Simulation summary

WNiSi (Pnma) by DFT-r2SCAN → cell length a 6.027 Å, b lattice parameter 3.588 Å, unit-cell parameter c 6.955 Å, volumetric mass density 11.95 g/cc, avg. NN distance rNN 2.361 Å, minimum interatomic distance 2.259 Å
CsCNSe (Pnma) by DFT-r2SCAN → computed band-gap energy 4.31 eV
GaAl4N5 (I-4), (100) surface, 13.9 Å film by rev-vdW-DF2 → EA 5.05 eV
Ga7PAs6 (Cm), neutral Ga vacancy (site 6 of 7), 42-atom cell by SOGGA (remark: doubtful) → total spin magnetic moment of the cell 0.496 μ_B, maximum atom-resolved spin moment 0.051 μ_B
C54 Al2Ru, Cu_{Ru}, 1 of 8 replaced by DFT-HSE06 → computed HOMO-LUMO energy gap ΔEHL 0.000 eV
cubic PdSe2, Al_{Pd}, 1 of 8 replaced by vdW-DF3-opt2 → density of states N(E) averaged over approximately EF ± 0.4 eV 0.591 states/eV per atom
Zr5HfN5 (C2/m) by PET-OMat-S (machine-learned potential) (remark: without LO-TO splitting) → ω_max(Γ) 516 cm-1
Al3Ag (Pmmn) by DFT-HSE06 → density of states N(E) averaged over approximately EF ± 0.2 eV 0.226 states/eV per atom
(311)-oriented L12 Fe3Ge surface, 4.3 Å thick film by DFT-PBEsol (remark: doubtful: the cells may differ in a second way, such as a distortion that only some of them made, so their differences needn't come from the stated change) → density of states N(E) averaged over approximately EF ± 0.2 eV 0.798 states/eV per atom, spin polarization near the Fermi level -22.33 %, maximum atom-resolved spin moment 2.539 μ_B
HfY4CN4 (I4/m) by PET-OMat-S (machine-learned potential) → polycrystalline shear modulus in the Voigt-Reuss-Hill approximation 124.1 GPa, VRH Young's modulus 296.9 GPa, elastic constant C11 320.9 GPa, elastic constant C12 79.73 GPa, elastic constant C13 81.24 GPa, elastic constant C33 338.8 GPa
Pb8SSe6Te (Cmmm), Cl_{Se} (site 2 of 2), 1 of 12 replaced by rev-vdW-DF2 (remark: doubtful: it includes the strain energy of another functional's geometry) → ΔE_sub -0.42 eV
Be2ZnSe3 (Cc) by DFT-HSE06 → computed band-gap energy 3.56 eV
Y3Sc4N7 (I4mm) by SevenNet-l3i5+D3(BJ) (machine-learned potential) → bulk modulus B0 182 GPa
La2NTe (Cccm), N_{i} (q = 0), cell size N_atoms = 32 by DFT-r2SCAN → density of states N(E) averaged over approximately EF ± 0.4 eV 0.407 states/eV per atom
GaInSeTe (P3m1) by HSE06+D3 → average volume per atom 30.5 A^3/atom
(11-20)-oriented SrSbAsO6 surface (P312), 7.7 Å thick film by r2SCAN+rVV10 → E_vac − E_VBM 7.41 eV